DFT results

We ran r2SCAN+rVV10 on trigonal Ta₂Sn₄O₉ in P3m1, trigonal and found that its net magnetic moment is 0.00 μB per atom.
We ran HSEsol on BaYCuTe3 in Cmcm and found that its net magnetic moment is 0.00 μB per atom.